DFT-r2SCAN run on K6Ir2O9 (potassium iridium oxide) [Cmcm, no. 63] finished: bulk modulus B = 36 GPa
DFT-HSE06 run on Pm2Cd3F12 (promethium cadmium fluoride) [P-3, no. 147] (remark: 4f levels left out) finished: calculated band gap = 5.76 eV
r2SCAN+rVV10 run on Si2BP [I-42d, no. 122] finished: formation energy = -0.21 eV/atom
r2SCAN+rVV10 run on AgIn3Se5 (silver indium selenide) [Cm, no. 8] finished: mean atomic volume = 27.7 Å³ per atom
RPBE against the same mixture relaxed again run on ZrAl2Ge (zirconium aluminum germanide) [I4/mmm, no. 139], compare: mixture finished: RPBE energy relative to the mixture of competing phases = 28 meV per atom
DFT-HSE06 run on LiTiRhGe (lithium titanium rhodium germanide) [F-43m, no. 216] finished: calculated band gap = 1.88 eV
a learned potential, on slabs that it relaxed and DFT didn't run on Ta10Te5Se13 [Cmc2_1, no. 36] finished: average surface energy of the equilibrium crystal shape from slabs relaxed with a machine-learned potential rather than DFT = 0.81 J/m2, relative area of the predominant {hkl} family on the equilibrium crystal shape (ECS), from MLIP-optimized slabs without DFT reoptimization = 37 %, flatness of the Wulff polyhedron based on surface slabs relaxed only with a machine-learned force field = 1.63, equilibrium crystal shape (ECS) elongation from MLFF-relaxed slabs without DFT relaxation = 1.07, sphericity of the equilibrium crystal shape from slabs relaxed with a machine-learning potential rather than DFT = 0.90
HSEsol run on Cd8Zn23InNTe31 [P1, no. 1] finished: magnetization M = 0.00 μB/atom
r2SCAN+rVV10 run on CdZnTe2 [R3m] finished: calculated band gap = 1.24 eV
DFT-r2SCAN run on Li2CoN [C2/m] finished: magnetization M = 0.00 μB/atom
G0W0 from r2SCAN (with r2SCAN's spin-orbit coupling added) run on Ag2HgSiSeS3 [Cm, no. 8] finished: calculated smallest direct gap from G0W0 with spin-orbit coupling = 1.58 eV, calculated difference between the direct and fundamental band gaps (G0W0+SOC) = 0.17 eV
DFT-HSE06 run on Si3O5S [C2/m, no. 12] finished: calculated direct band gap = 5.73 eV